Simulation summary

Q: What does HSE03 give for ordered Sc0.5In0.5N [P4/nmm, no. 129]?
A: The computed bandgap energy is 1.36 eV.

Q: What does SCAN give for mercury oxide (HgO) [F-43m, no. 216] (remark: without LO-TO splitting)?
A: The ω_max(Γ) is 175 cm⁻¹.